DFT results

At the HISS level, an O vacancy near the SiO2/strained-Si0.5Ge0.5(001) interface, strain set by Si (distance to interface 2 = 3.0 Å, in a-SiO2, Si coordination number 2) (remark: one site in one model; shallow levels aren't counted) shows a stable charge across the gap of Si0.5Ge0.5 of 0.00 e.